{"formula": "AsGa", "case": "Te_As–Zn_Ga center, charge 0, atom: As with 1 Zn at 2.41 Å and 3 Ga at 2.43 Å, 2.4 Å from the defect", "xc": "r2SCAN ΔSCF", "remark": "such values missed their lab check; one k-point can split like atoms by about 0.3 eV", "E_B(As 3d) − E_B(As 3d, perfect crystal) [eV]": -0.26, "initial-state As 3d binding-energy shift with respect to the pristine crystal [eV]": -0.30, "final-state relaxation contribution to the As 3d BE shift from the perfect-lattice value [eV]": 0.04}